DFT results

## LuAlO3 (space group Imma), Ge substituting for Al, 1 in 8
DFT-HSE06 results
calculated largest gap near E_F: 6.194 eV
calculated ε(lowest unoccupied) − ε(highest occupied): 0.000 eV

## LaYAg2 (space group Fm-3m), (110) surface, 13.0 Å film
DFT (LDA) results
workfunction: 3.29 eV

## Al3AsSb2 (space group I-4m2), Ge substituting for As, 1 in 9
DFT-r2SCAN results
a-axis lattice constant: 4.253 Å
unit-cell edge length c: 18.04 Å
mean dopant-site bond length (CN = 4): 2.491 Å
relative change in mean atomic volume: 0.127 %

## BaCaO₆SrTc (space group I-4)
DFT-PBEsol results
D(E) averaged from about 0.4 eV below to about 0.4 eV above E_F: 0.532 states/eV per atom
mixing enthalpy with respect to I4/m Ba₂CaTcO₆ and I4/m Sr₂CaTcO₆: 6.330 meV atom⁻¹

## DyIS (space group Pmmn), 2D sheet, 1-layer
DFT (LDA) results
remark: not the ground state
magnetic moment: 1.67 μ_B/atom

## Cr₁₆Ti₅V₃ (space group P-43m)
MACE-MPA-0 (machine-learned potential) results
formation enthalpy: -0.06 eV atom⁻¹

## Ge₅Si(100) surface (space group P2₁/m), H-passivated thin film, t = 13.8 Å
MS1 results
VBM depth below vacuum: 4.69 eV

## CaCoH₆Li, slab cut parallel to the (110) plane, approximately 9 Å thick, with F on the outermost H sites
DFT-r2SCAN results
VBM depth below vacuum: 5.57 eV

## ZrTi2N3 (space group P-3m1)
DFT-r2SCAN results
a-axis lattice constant: 3.081 Å
unit-cell edge length c: 15.10 Å

## Cd2OS (space group Pnma), neutral Cd interstitial, 32-atom cell
DFT-PBEsol results
remark: doubtful
total spin magnetic moment of the cell: 0.136 μB
largest single-site spin moment (m_max): 0.021 μB

## CaPd2Sn, (100) film, about 8 Å thick (on the ordered crystal's own axes)
HISS results
calculated E_g: 0.00 eV

## Hf2Pt2InSb (space group I-42d)
PET-OMat-S+D3(BJ) (machine-learned potential) results
lowest Γ-point phonon frequency excluding acoustic modes (imaginary reported as negative): 95.05 1/cm

## silver sesquioxide(110) surface (space group Fdd2), film 16.2 angstroms in thickness
TM results
calculated E_g: 0.18 eV

## GeSe₃Sn₂Te (space group Cm)
DFT-HSE06 results
D(E) averaged from about 0.4 eV below to about 0.4 eV above E_F: 0.265 states/eV per atom
mixing enthalpy with respect to C2/m Sn₂GeTe₄ and C2/m Sn₂GeSe₄: 10.08 meV atom⁻¹

## Br₆Hg₂NaRb (space group R-3)
DFT-HSE06 results
V/N: 38.0 Å3/atom

## ordered Zr₀.₂₅Ti₀.₇₅Pd₃ (space group P-3m1)
DFT-PBEsol results
formation enthalpy: -0.72 eV atom⁻¹